Calculated properties

* bare amorphous InGaZnO4, surface Zn atom (bonded to 3 O, and to C of the adsorbate; 1.7 Å below the adsorbate-free surface's top heavy atom) beside reacted AlMe3 (split into C2H6Al (on O and Zn) and CH3 (on In)), coverage 0.86 per nm²: HSE06 ΔSCF on r²SCAN+rVV10 geometries (remark: its lab check passed, but had no case like this; one small patch, and a learned potential made the glass; its calibration, in a metal, may not carry over; other products may be lower) Zn 2p3/2 core-level binding energy (CLBE, from the surface's pre-adsorption vacuum level, aligned to one measured peak) 1028.16 eV